Task: estimate the r²SCAN result for a (1 1 1) slab of cubic Ru₂MnAl [Fm3̄m, no. 225].
Answer: E_surf 3.05 J/m^2

Task: estimate the r²SCAN result for a (0 0 1) slab of tetragonal ScNi₂Si₂ [I4/mmm, no. 139] (non-spin-polarized).
Answer: E_surf 1.93 J/m^2

Task: estimate the r²SCAN result for the (10-10) surface of Y2Co7B3 [P6/mmm].
Answer: E_surf 2.39 J/m^2

Task: estimate the r²SCAN result for a (1 1 0) slab of orthorhombic YMn₂B₆ [Immm, no. 71].
Answer: E_surf 2.45 J/m^2

Task: estimate the GGA-PBEsol result for the (001) surface of BaLu2Te4 [Pnma].
Answer: E_surf 0.54 J/m^2

Q: What does r²SCAN give for the (401) surface of Ba2O(OH)2 [C2/m]?
A: The E_surf is 0.43 J/m^2.

Q: What does r²SCAN give for a (101̄4) slab of rhombohedral Mn₄Co₅Ga [R3̄m, no. 166]?
A: The E_surf is 2.46 J/m^2.

Q: What does r²SCAN give for the (110) surface of MnSc2Se2S2 [Imma] (remark: may be polar)?
A: The E_surf is 0.69 J/m^2.

Task: estimate the r²SCAN result for the (30-31) surface of WCo7 [P-6m2].
Answer: E_surf 2.65 J/m^2

Task: estimate the r²SCAN result for a (1 1 0) slab of half-Heusler MnNiSb.
Answer: E_surf 1.31 J/m^2

Task: estimate the r²SCAN+rVV10 result for a (1 0 0) slab of orthorhombic BaIr₂In₃ [Cmcm, no. 63].
Answer: E_surf 0.96 J/m^2

Q: What does r²SCAN give for a (0 0 1) slab of orthorhombic MgTa₃Ru₄ [Pmmm, no. 47]?
A: The E_surf is 2.12 J/m^2.

Task: estimate the r²SCAN+rVV10 result for the (211) surface of LiHoPd6O8 [Pm-3].
Answer: E_surf 1.67 J/m^2

Q: What does r²SCAN give for a (1 1 3) slab of orthorhombic Ti₁₀Ga₃Sb₃ [Fmm2, no. 42]?
A: The E_surf is 1.73 J/m^2.

Task: estimate the r²SCAN+U+rVV10 result for a (112̄2) slab of trigonal Ti₂SnO₆ [P3̄1m, no. 162].
Answer: E_surf 1.42 J/m^2

Task: estimate the r²SCAN result for the (111) surface of V5B6 [Cmmm].
Answer: E_surf 3.31 J/m^2